CdGaSbS (space group Pmn21), wavelength: 530, thickness: 600, diameter: 10, bias: 0.5, gap: HSE06, bands: semilocal, shift: 0.37 by HSE06, with r2SCAN's spin-orbit correction and a shift set by hand (remark: with an input set by hand) → computed photodiode Eg 1.32 eV
SiAs3 (space group R-3m), wavelength: 850, thickness: 600, diameter: 5, bias: 1.2, gap: HSE06, bands: hse06 by HSE06, with r2SCAN's spin-orbit correction → computed photodiode Eg 0.92 eV
Sn3S4 (space group C2/m) by HSE06, with r2SCAN's spin-orbit correction → computed photodiode Eg 0.74 eV
MgSiAs2 (magnesium silicon arsenide) (space group P-42c), wavelength: 850, thickness: 600, diameter: 5, bias: 1.2, gap: HSE06, bands: hse06 by HSE06, with r2SCAN's spin-orbit correction → computed photodiode Eg 0.99 eV
ordered K0.5Na0.5InO2 (space group R-3m), wavelength: 248, thickness: 2000, diameter: 50, bias: 3, gap: HSE06, bands: semilocal by HSE06, with r2SCAN's spin-orbit correction → computed photodiode Eg 3.68 eV
In3As2P (space group I-4m2), wavelength: 850, thickness: 1500, diameter: 30, bias: 3, gap: HSE06, bands: hse06 by HSE06, with r2SCAN's spin-orbit correction → computed photodiode Eg 0.64 eV
Sc3InO6 (space group Pcca), wavelength: 193, thickness: 1200, diameter: 40, bias: 3, gap: HSE06, bands: semilocal by HSE06, with r2SCAN's spin-orbit correction → computed photodiode Eg 5.00 eV
GeSi11C12 (space group Pm), wavelength: 193, thickness: 1000, diameter: 30, bias: 2, gap: HSE06, bands: semilocal by HSE06, with r2SCAN's spin-orbit correction → computed photodiode Eg 3.10 eV
AlN (aluminium nitride) (space group Pnnm), wavelength: 193, thickness: 2000, diameter: 80, bias: 5, gap: HSE06, bands: semilocal by HSE06, without spin-orbit coupling → computed photodiode Eg 5.43 eV
Al4As2S3 (space group Cc), wavelength: 266, thickness: 1200, diameter: 40, bias: 3, gap: HSE06, bands: semilocal by HSE06, with r2SCAN's spin-orbit correction → computed photodiode Eg 2.81 eV
chalcopyrite MgSnP2, wavelength: 470, thickness: 500, diameter: 20, bias: 1.2, gap: HSE06, bands: semilocal, hole mobility: 50 by HSE06, with r2SCAN's spin-orbit correction (remark: with an input set by hand) → computed photodiode Eg 2.09 eV
Cd2Ge2AsP3 (space group C2), wavelength: 670, thickness: 2000, diameter: 20, bias: 3, gap: HSE06, bands: semilocal, shift: 0.24 by HSE06, with r2SCAN's spin-orbit correction and a shift set by hand (remark: with an input set by hand) → computed photodiode Eg 1.58 eV
MgGeAs2 (magnesium germanium diarsenide) (space group I-42d), wavelength: 670, thickness: 2500, diameter: 30, bias: 5, gap: HSE06, bands: semilocal, hole mobility: 130 by HSE06, with r2SCAN's spin-orbit correction (remark: with an input set by hand) → computed photodiode Eg 1.52 eV
La2W2O9 (space group P-1) by HSE06, with r2SCAN's spin-orbit correction → computed photodiode Eg 4.60 eV
LaGa3O6 (space group C2/c), wavelength: 213, thickness: 1200, diameter: 40, bias: 3, gap: HSE06, bands: semilocal by HSE06, with r2SCAN's spin-orbit correction → computed photodiode Eg 4.63 eV
ordered Ba0.75Sr0.25O (space group I4/mmm), wavelength: 248, thickness: 2000, diameter: 80, bias: 5, gap: HSE06, bands: semilocal by HSE06, with r2SCAN's spin-orbit correction → computed photodiode Eg 3.41 eV